Crystal; Symmetry; System; Method; Remark; Highest-frequency Γ mode without LO–TO splitting [1/cm]
intermetallic TaCuAl; Imma; -; MACE-MPA-0 (machine-learned potential); without LO-TO splitting; 438
francium cadmium hydride (Fr2CdH4); I4/mmm; [001], [110] shear strain component = +1.8%; HISS; without LO-TO splitting; 1115